Calculated properties

gaseous AsMe2(OiPr), name: isopropoxydimethylarsine by CCSD(T)//ωB97X-D3(BJ) (remark: not checked against measurements) → vertical ionization energy 8.79 eV, first adiabatic ionization energy 8.04 eV
gaseous AsH2(hmds), name: (bis(trimethylsilyl)amino)arsine by B2GP-PLYP-D3(BJ)//ωB97X-D3(BJ) (remark: not checked against measurements) → vertical ionization energy 8.65 eV, first adiabatic ionization energy 7.75 eV, electron affinity (adiabatic, anion in loosely held pieces) 0.08 eV, anion VDE (anion is a weakly bound complex of fragments) 2.02 eV
gaseous Co(EtCp)F, name: (ethylcyclopentadienyl)fluorocobalt by ωB97M-V//ωB97X-D3(BJ) (remark: not checked against measurements; spin-contaminated) → vertical ionization energy 8.38 eV
gaseous InCl3(OMe2), name: trichloro(dimethyl ether)indium by CCSD(T)//ωB97X-D3(BJ) (remark: not checked against measurements) → vertical ionization energy 11.21 eV, first adiabatic ionization energy 10.21 eV, electron affinity at the fixed neutral geometry 0.18 eV, adiabatic electron affinity 1.46 eV, VDE of the anion 2.70 eV
gaseous As(SMe)3, name: tris(methanethiolato)arsine by ωB97M-V//ωB97X-D3(BJ) (remark: not checked against measurements) → vertical ionization energy 8.46 eV, first adiabatic ionization energy 8.10 eV, adiabatic electron affinity 0.41 eV, VDE of the anion 1.68 eV
gaseous BMe(NMe2)2, name: bis(dimethylamino)(methyl)borane by CCSD(T)//ωB97X-D3(BJ) → vertical ionization energy 7.75 eV
gaseous Hf(allyl)(NMe2)3, name: (allyl)tris(dimethylamido)hafnium by r2SCAN-D4//ωB97X-D3(BJ) (remark: not checked against measurements) → vertical ionization energy 6.65 eV, first adiabatic ionization energy 6.33 eV, adiabatic electron affinity 0.14 eV, VDE of the anion 0.87 eV
gaseous Ga(OH)(Me-amd)2, name: bis(N,N'-dimethylacetamidinato)(hydroxo)gallium by r2SCAN-D4//ωB97X-D3(BJ) (remark: not checked against measurements) → vertical ionization energy 6.88 eV, first adiabatic ionization energy 6.80 eV
gaseous Mn(iPr-amd)2, name: bis(N,N'-diisopropylacetamidinato)manganese by B2GP-PLYP-D3(BJ)//ωB97X-D3(BJ) (remark: not checked against measurements) → vertical ionization energy 6.98 eV, first adiabatic ionization energy 6.14 eV
gaseous Y(OEt)3, name: triethoxoyttrium by PBE0-D3(BJ)//ωB97X-D3(BJ) (remark: not checked against measurements) → vertical ionization energy 8.57 eV, first adiabatic ionization energy 8.29 eV, electron affinity at the fixed neutral geometry 0.34 eV, adiabatic electron affinity 0.55 eV, VDE of the anion 0.73 eV
gaseous SbMe2(tBu), name: (tert-butyl)dimethylantimony by PBE0-D3(BJ)//ωB97X-D3(BJ) (remark: not checked against measurements) → vertical ionization energy 7.90 eV, first adiabatic ionization energy 7.43 eV
gaseous SiPhCl3, name: trichloro(phenyl)silane by CCSD(T)//ωB97X-D3(BJ) (remark: not checked against measurements) → vertical ionization energy 9.73 eV, first adiabatic ionization energy 9.40 eV